Calculated properties

clean Mo(110) vs. amorphous HfO2 with 6.7 OH/nm², initial uptake of Mo(C6H6)2 with no inhibitor, precursor pressure of 10 Pa | transition-state theory on optB88-vdW//r2SCAN+rVV10 (no better than guessing on published processes) (remark: r2SCAN+rVV10 missed its lab check on sticking probabilities; first steps on ideal surfaces, not a film's selectivity; one patch of a glass that a learned potential made; the limits are for a further step that takes 1 s or no time; this approach missed its lab check on selectivity; uptake on HfO2 is rough; uptake on Mo(110) may be too high) | lower limit of log10 of the uptake-rate ratio Mo(110)/HfO2 at 150 °C 0.0 | upper limit of log10 of the uptake rate on Mo(110) over that on HfO2 at 150 °C 9.5